DFT results

When monoclinic Ta3CN2 [No. 8] is calculated with TPSS (remark: doubtful: it includes the strain energy of another functional's geometry), the formation energy is -0.92 eV/atom.
We ran revTPSS on Cu2In4SbPSe4 [C222] (remark: doubtful: it includes the strain energy of another functional's geometry) and found that its formation energy is -0.23 eV/atom.
We ran SevenNet-0 (machine-learned potential) on orthorhombic silver aluminate and found that its formation energy is -1.92 eV/atom.
We ran DFT-r2SCAN on Mo2CuGa [Pmmm] and found that its formation energy is 0.10 eV/atom.